Calculated properties

crystal; symmetry; system; method; remark; result
clean Si(001)-2×1; -; band of the symmetric Si-Cl stretch of Cl bonded to Si (one mode per cell) at the reacting site after the step SiCl2(g) → SiCl2* (at neighbouring atoms of two dimers in one row (bare Ge and bare Ge)), 2.4 nm² cell; GGA-PBEsol; "not checked against measurements; the product may have lower forms"; integrated IR absorption intensity per cell, polarised along the surface normal 43 km/mol
gas-phase dissociative ionization e⁻ + MoCl5(OSiMe3) → MoCl5⁺ + OSiMe3 + 2 e⁻; -; -; ωB97M-V//ωB97X-D3(BJ); not checked against measurements; thermodynamic threshold energy at 0 K 11.77 eV
α-cristobalite SiO₂(101) with 4.9 Q3 silanols (single Si-OH) per nm²; -; "reaction O-SiH2(SiH3)* + O3 → O-SiH(SiH3)(OOOH)* (oxidant's insertion; following O-H* + Si3H8 → O-SiH2(SiH3)* + SiH4; the grafted Si is bonded to one O of the surface), 1.63 nm² cell"; r2SCAN+rVV10; -; "transition-state interatomic distance of the Si–O bond made in the reaction 3.38 Å; transition-state interatomic distance of the H–O bond made in the reaction 1.42 Å; TS bond length of the Si–H bond that is cleaved 1.61 Å; lower limit of the transition-state imaginary frequency 531 1/cm"
WC; P-6m2; Re migration by the vacancy mechanism, on W's site, paired with a vacancy of W; PBEsol on r2SCAN geometries; not checked against measurements; vacancy–solute binding energy, positive for attraction 0.13 eV
GaAs; -; Se(As)-v(As) complex, net spin 1 μB at charge -1 and 0 μB at charge -2, in a metastable form at charge -1; r2SCAN meta-GGA; "one charge is never the lowest (negative U); the same atoms are lower as another defect; it has rearranged away from the named sites; such barriers missed their lab check, and real ones can be far lower"; "ΔE_b for electron capture, q = -1 (classical, from potential energy curves along the configuration coordinate) 0.20 eV; Marcus electron-capture barrier, q = -1 0.45 eV; Marcus activation energy for hole capture by the defect in charge state -2 0.39 eV"
HfO₂ on SiO₂ on Si(110); -; Si dangling bond (backed by three Si, a centre of the Pb family) near the interface, 0.6 Å into the Si from interface 4, the lower (110) face of Si against SiO2, total charge 0, reaction: Si• + H2 → Si-H + H; LC-ωPBE + transition-state theory with a kT/h prefactor; "one path at one site in one model; the released atom ends up bonded, not free; the same calculation in HSE06 missed its lab check"; "lg(k_f/s⁻¹), ZPE-corrected, at 125 °C -2.0; lg(k_f/s⁻¹), ZPE-corrected, at 400 °C 4.3; common logarithm of the zero-point-corrected back-reaction rate in s⁻¹ at 125 °C -2.9; common logarithm of the zero-point-corrected back-reaction rate in s⁻¹ at 400 °C 3.8"
ligand detachment from adsorbed Ir(cyclo[C(CH₂)CHCHCHCH])(cod) to form Ir(cod)* and cyclo[C(CH₂)CHCHCHCH]* on Ir(211); -; cod: 1,5-cyclooctadiene; harmonic transition-state theory on RPBE//rev-vdW-DF2; an adsorbate's ring lies on the surface, and has nearly left its metal; "log10 k_fwd (s⁻¹) at 200 °C 10.9; log10 k_fwd (s⁻¹) at 300 °C 11.3; log10 k_fwd (s⁻¹) at 400 °C 11.6"
adlayer of NiCp on Al-terminated Ni2Al3(10-11); -; 1.93 nm² cell; optB88-vdW//rev-vdW-DF2; "not checked against measurements; lies above a mixture of thinner and denser layers in rev-vdW-DF2"; average formation energy per adsorbate at a coverage of 4.1 nm⁻², relative to bulk Ni and gas-phase CH₄ and H₂ 4.36 eV
amorphous In-Zn-O with In:Zn = 1:2; -; O atom (neighbours Zn at 1.96 Å (which has 4 O), Zn at 2.03 Å (4 O), Zn at 2.05 Å (4 O), Zn at 2.24 Å (5 O)), defect-free, quenched sample 2, 1 eV broadening, energy scale calibrated to ZnO's measured peak; r2SCAN with half a core hole; "not checked against measurements; a learned potential made the glass"; "O K-edge XAS peak cross-section (1st of 2 peaks) 1.24 Mb; O K-edge XAS peak cross-section (peak 2 of 2) 0.88 Mb"
A-type La₂O₃; -; F(O)-N(O) complex, charge -1, spin 1/2, on the O site with 6 La at a mean 2.73 Å and the O site with 4 La at a mean 2.39 Å, about Cs symmetry, nucleus: La with 1 N at 2.30 Å and 6 O at 2.38 to 2.83 Å, 6.69 Å from the atom with the most spin; r2SCAN on HSE06 geometries; "this charge is never the stable one; the defect's images may have set the spin's place"; Voronoi atomic spin population ρ 0.013 electrons
GaN; -; Al(Ga)-Mn(Ga) complex, charge 0, spin 2, about Cs symmetry; DD-PBE0 on HSE06 geometries; -; "total net spin on aluminum atoms 0.01 electrons; total net spin on gallium atoms 0.10 electrons; total net spin on manganese atoms 3.76 electrons; total net spin on nitrogen atoms 0.13 electrons"
alpha-quartz GeO₂; -; v(Ge)-Hᵢ complex, charge 0, C1 symmetry, local vibrational mode: the highest of 4, mainly a stretch of O-H; HSE06 at r2SCAN's lattice; -; ω_harm 3733 1/cm
SiHCl₃* on Ni/Si-terminated NiSi(111) bearing 1.9 pre-adsorbed 1-dimethylamino-2-propoxide (dmap) ligands per nm²; -; 1.54 nm² cell, dmap: 1-dimethylamino-2-propoxide; optB88-vdW//rev-vdW-DF2; "the same calculation in rev-vdW-DF2 missed its lab check on clean surfaces; the layer has a lower arrangement that the search missed"; adsorption energy E_ads (negative = bound) -0.54 eV
hydroxylated beta-Ga₂O₃ (010) surface with 5.8 terminal and 5.8 bridging OH groups per square nanometre; -; reaction O-H* + ZnCl2 → O-ZnCl* + HCl (first ligand exchange), 1.37 nm² cell; HSE06-D3(BJ)//r2SCAN+rVV10; not checked against measurements; "E_ads before reaction (negative = bound) -1.96 eV; overall reaction energy at the best site found, separated reactants to separated products -0.95 eV"
fluorinated anatase TiO2(001), with 4.7 terminal F per nm²; -; recoil ejection of Ti from the surface, kick along the outward normal to the Ti atom, which has 5 Ti-O bonds to the surface and lies 1.67 Å below the highest atom, 1.28 nm² cell at 0 K, one trajectory after a recoil of 15.93 eV; r2SCAN molecular dynamics; -; "ejection angle from the surface normal as the TiO₂ clears the surface 3 °; in-plane centre-of-mass kinetic energy of the TiO₂ group as it comes free 0.00 eV; internal kinetic energy E_kin,int of TiO₂ on clearing the surface 0.15 eV; kinetic energy of the substrate when the TiO₂ group clears the surface 1.90 eV; maximum atomic displacement in the slab as the TiO₂ clears the surface 0.56 Å"
the reaction HCOOH* → CHOH* + O* on Mo(110) precovered with 4.5 N(CH3)2 per nm²; -; 1.12 nm² cell; rev-vdW-DF2; "this method missed its lab check on clean surfaces' barriers; the layer rearranges into a higher form than its reference, and a lower one may exist; any barrier to entering the layer is left out"; transition-state energy relative to the gas-phase reactant -0.65 eV
amorphous In-Ga-Zn-O (In:Ga:Zn = 1:1:2); -; "O atom (of a hydroxyl; neighbours Ga at 2.07 Å (which has 5 O), In at 2.12 Å (4 O); H at 0.979 Å; 0.98 Å from the defect) at interstitial H (charge +1; as a hydroxyl; nearest metals Ga at 2.5 Å, In at 2.6 Å, In at 2.7 Å, Ga at 2.9 Å and Zn at 3.0 Å)"; r2SCAN with a full core hole; "such values missed their lab check; a learned potential made the glass"; "O K-edge absorption onset shift relative to the same atom without the defect 1.88 eV; O K-edge XAS spectral centroid relative to that of the same atom in the absence of the defect 0.54 eV"
bare monoclinic ZrO2(-111); -; Si atom (bonded to 3 Cl and Si) of intact adsorbed Si2Cl6, coverage 0.75 per nm²; HSE06 ΔSCF on r2SCAN+rVV10 geometries; "not checked against measurements; at best metastable, as a reacted form is lower"; Si 2p3/2 BE shift (reference: Si attached to Si and 3 Cl in Si₂Cl₆ vapor) -1.64 eV
gas-phase ion-pair formation e⁻ + SnMe3(OSiH3) → SnMe3⁺ + SiH3O⁻ + e⁻; -; -; CCSD(T)//ωB97X-D3(BJ); not checked against measurements; thermodynamic threshold energy at 0 K 7.62 eV
the third transition state in the aqueous cleavage of the Si-Ge bond of SiH(OH)2-GeH3 (a cluster model of SiGe) by F⁻ with NH4⁺; -; "3 further explicit waters, etchant at 1 mol/L, its parts already together, associative path; at this point: H transfer"; ωB97M-V/SMD//B3LYP-D4; -; "intrinsic atomic orbital partial charge on the central silicon atom 1.71 e; IAO-derived partial atomic charge on the Ge being displaced -0.13 e"
Si_3≡Si• defect near the interface of SiO₂ on Si-strained Si₀.₇₅Ge₀.₂₅(001); -; 0.8 Å into the Si0.75Ge0.25 from interface 2, total charge 0, reaction: Si-F → bare Si + F in a nearby bond; r2SCAN meta-GGA; "one path at one site in one model; the bonds that change differ from those named; a lower spin state wasn't relaxed; not checked against measurements"; forward activation energy 2.47 eV
180° domain wall of (100) orientation in HfO₂ in its polar orthorhombic Pca2_1 structure; -; with the tetragonal pattern kept and the polar layers shifted by half a cell, strained across the polar axis by -3% along a and 0% along b; HSE06 on r2SCAN+rVV10 geometries; "not checked against measurements; the cell's two walls differ"; E_b for whole-wall migration by one step, oxygen staying within its cation tetrahedron 1.9 mJ/m²
Gd–Si co-doped polar o-phase Hf₀.₅Zr₀.₅O₂ (Pca2_1) with Gd on 6.25% and Si on 3.12% of cation sites, compensated by vacancies on 1.56% of O sites; -; stress-free, one quasi-random Zr15Hf14Gd2SiO63 cell; HSE06 hybrid DFT; -; "average clamped static dielectric constant 23.6; clamped static relative permittivity along a (long axis) 19.9; low-frequency dielectric constant along [010], clamped cell 25.1; static dielectric tensor component ε_33 at fixed strain, with 3 along the polar axis c 25.8"
zinc-blende AlP; F-43m; interstitial Mn; r2SCAN meta-GGA; -; "Mn–P nearest-neighbour bond length for charge +2 2.39 Å; Mn–P nearest-neighbour bond length for charge +1 2.35 Å"